Computed values

## ScGaO3 in P6_3/mmc, no. 194
CHGNet 0.3.0 (machine-learned potential) results
lowest Γ-point phonon frequency excluding acoustic modes (imaginary reported as negative): -106.0 1/cm

## SrAg2Sn2 in I4/mmm, no. 139
DFT (PBEsol) results
c-axis resistivity–mean free path product: 11.86 10⁻¹⁶ Ω m²